Compound; Symmetry; System; Method; Remark; CQ(⁶⁷Zn) [MHz]; Atomic spin population (Voronoi partitioning) [electrons]
wurtzite ZnO; P6_3mc; vacancy–S defect pair (VO–SO), charge +1, spin 1/2, about Cs symmetry, nucleus: Zn with 3 O at 1.93 to 1.94 Å, 3.07 Å from the atom with the most spin, mean of 2 alike; r²SCAN on HSE06 geometries; this charge is never the stable one; 40.9; 0.156